Computed values

PBEsol run on single O atom adsorbed on Pd(100) finished: distance to the nearest Pd atom (at the easiest hop's saddle) = 1.89 Å, height above the clean surface's outermost atom (at the easiest hop's saddle) = 1.31 Å, Bader charge (at the easiest hop's saddle) = -0.65 e, magnitude of its Hirshfeld spin moment (at the easiest hop's saddle) = 0.00 μB